Calculated properties

An O atom (bonded to 3 Ga; 2.94 Å from the defect) at an O vacancy (charge +2; the missing O was bonded to 1 In and 2 Ga; nearest metals In at 2.2 Å, Ga at 2.7 Å, Ga at 2.8 Å, In at 3.3 Å and Ga at 3.5 Å) in amorphous mixed oxide of indium, gallium and zinc in the atomic proportions 1:4:1 was studied in LAK on r2SCAN geometries (remark: such values missed their lab check; a learned potential made the glass), where its quadrupole coupling C_Q of ¹⁷O equals 5.54 MHz.
Within LAK on r2SCAN geometries, an O atom (bonded to 2 In and 1 Ga; to 3 In and 1 Ga without the defect; 1.62 Å from the defect) at an O vacancy holding two H (charge +2; as one H on metal and a hydroxyl; the missing O was bonded to 2 Ga and 1 Zn; nearest metals Ga at 1.9 Å, Ga at 1.9 Å, Zn at 2.6 Å, In at 3.6 Å and Ga at 3.8 Å) in a-InGaZnO4 (low density, 5.24 g/cc) (remark: such values missed their lab check; a learned potential made the glass) is found to have a quadrupole coupling C_Q of ¹⁷O of -2.04 MHz.
An O atom (bonded to 3 In and 1 Ga at 1.82 to 2.35 Å) in amorphous mixed oxide of indium, gallium and zinc in the atomic proportions 4:2:3 (defect-free, quenched sample 1) was studied in HSE06 on r2SCAN geometries (remark: such values missed their lab check; a learned potential made the glass), where its quadrupole coupling C_Q of ¹⁷O equals -2.78 MHz.
An O atom (bonded to 2 In and 1 Zn at 1.91 to 2.11 Å) in amorphous mixed oxide of indium, gallium and zinc in the atomic proportions 4:1:1 (defect-free, quenched sample 2) was studied in HSE06 on r2SCAN geometries (remark: such values missed their lab check; a learned potential made the glass), where its quadrupole coupling C_Q of ¹⁷O equals 5.76 MHz.
An O atom (bonded to 2 In and 1 Ga; 3.11 Å from the defect) at interstitial H (charge -1; as a hydroxyl; nearest metals In at 2.6 Å, In at 2.6 Å, In at 2.8 Å, Zn at 3.1 Å and In at 3.2 Å) in amorphous In-Ga-Zn oxide (In:Ga:Zn = 2:2:1) was studied in LAK on r2SCAN geometries (remark: such values missed their lab check; a learned potential made the glass; metals trap two of the electrons, and in HSE06 such forms are almost never as stable as charge +1; includes a lasting rearrangement of the glass), where its quadrupole coupling C_Q of ¹⁷O equals 3.32 MHz.
An O atom (bonded to 2 Ga and 1 Zn; 2.61 Å from the defect) at interstitial H (charge +1; as a hydroxyl; nearest metals Ga at 2.3 Å, Zn at 2.4 Å, Ga at 2.5 Å, Ga at 2.9 Å and In at 3.3 Å) in amorphous mixed oxide of indium, gallium and zinc in the atomic proportions 2:1:2 was studied in LAK on r2SCAN geometries (remark: such values missed their lab check; a learned potential made the glass; includes a lasting rearrangement of the glass), where its quadrupole coupling C_Q of ¹⁷O equals 4.99 MHz.
An O atom (neighbours Zn at 2.00 Å (which has 5 O), In at 2.03 Å (5 O), In at 2.05 Å (4 O); 2.31 Å from the defect) at an O vacancy (charge +2; the missing O was bonded to 2 In and 2 Zn; nearest metals In at 2.1 Å, Zn at 2.6 Å, Zn at 2.6 Å, In at 2.7 Å and Zn at 3.2 Å) in amorphous indium zinc oxide with an atomic In:Zn ratio of 1:3 was studied in LAK on r2SCAN geometries (remark: such values missed their lab check; a learned potential made the glass; includes a lasting rearrangement of the glass), where its quadrupole coupling C_Q of ¹⁷O equals 2.32 MHz and its field-gradient asymmetry η equals 0.65.
Within HSE06 on r2SCAN geometries, an O atom (bonded to 1 Ga and 2 Zn; 3.28 Å from the defect) at interstitial H (charge -1; as a hydroxyl; nearest metals In at 2.4 Å, In at 2.6 Å, Zn at 2.6 Å, In at 2.6 Å and In at 3.3 Å) in amorphous mixed oxide of indium, gallium and zinc in the atomic proportions 2:1:1 (remark: such values missed their lab check; a learned potential made the glass; it may ionize in a larger cell; metals trap two of the electrons, and in HSE06 such forms are almost never as stable as charge +1) is found to have a quadrupole coupling C_Q of ¹⁷O of 5.49 MHz.